formula  case  functional  remark  lowest principal static permittivity  middle principal static permittivity  highest principal static permittivity
SrTiO<sub>3</sub> perovskite (1 Ga replacing Ti, 1 H interstitial, 8-f.u. cell)  lowest-energy configuration found, zero stress, space group Pm, pseudocubic axes a ≤ b ≤ c, single-domain response at 0 K and constant strain  DFT (LDA)  the same calculation in r2SCAN+rVV10 missed its lab check; functionals disagree over twofold along one direction; functionals disagree on whether it's polar; the cell is polar, so this may be a frozen ferroelectric's response; omits the quantum motion that keeps real SrTiO3 non-polar  98.1  145  317